{"formula": "α-quartz SiO2(10-10) with a vicinal OH density of 7.6 per nm²", "case": "band of the bend of OH bonded to Si (one mode per cell) at the reacting site before the step O-H* + SiMe3(NMe2) → O-SiMe3* + HNMe2, cell area 1.3 nm²", "xc": "GGA-PBEsol", "remark": "such values missed their lab check in r2SCAN+rVV10", "ν̃_harm [cm^-1]": 1008}
{"formula": "otherwise H-terminated Si(001)-2×1", "case": "band of the bend of SiH bonded to three Si (2 modes per cell) at the reacting site after the step H2O(g) → OH* + H* (at the two atoms of one dimer (bare Si and bare Ge)), cell area 2.4 nm²", "xc": "GGA-PBEsol", "remark": "the product may have lower forms", "mean harmonic wavenumber weighted by IR intensity [cm^-1]": 586}
{"formula": "diamond-cubic germanium", "case": "complex of a F interstitial and an O interstitial, at the measured lattice, charge +1, Cs symmetry, local vibrational mode: the 3rd highest of 4, mainly a stretch of Ge-F", "xc": "HSE06", "harmonic frequency calculated in the 64-atom host supercell with one k-point [cm^-1]": 483}
{"formula": "β-Si3N4(0001) functionalized with NH2 at 6.0/nm² and NH at 6.0/nm²", "case": "band of the twist of BH2 bonded to B and N (one mode per cell) at the reacting site after the step N-H* + B2H6 → N-B2H5* + H2, cell area 1.5 nm²", "xc": "r2SCAN+rVV10", "remark": "such values missed their lab check in r2SCAN+rVV10; the product may have lower forms", "ν̃_harm [cm^-1]": 922}
{"formula": "zincblende ZnS(110) surface with one H2S adsorbed per surface Zn atom and 1/3 of the molecules dissociated to SH + H", "case": "band of the S-H stretch of weakly hydrogen-bonded SH bonded to three Zn (2 modes per cell), cell area 1.2 nm²", "xc": "r2SCAN+rVV10", "mean harmonic wavenumber weighted by IR intensity [cm^-1]": 2566, "harmonic wavenumber after deuteration (H → D) [cm^-1]": 1843}
{"formula": "hafnium oxide", "sg": "Pca2_1", "case": "complex of Ti substituting for Hf and a H interstitial, charge -2, C1 symmetry, local vibrational mode: the 3rd highest of 3", "xc": "RPBE at r2SCAN's lattice", "ν_harm [cm^-1]": 1067}
{"formula": "clean (0001) surface of ruthenium", "case": "band of the symmetric Ru-C stretch of CH3 bonded to three Ru (one mode per cell) at the reacting site after the step OMe* → O* + CH3* (earlier: OMe is adsorbed alone), cell area 1.0 nm²", "xc": "GGA-PBEsol", "remark": "such values missed their lab check in r2SCAN+rVV10; the product may have lower forms", "ν̃_harm [cm^-1]": 419}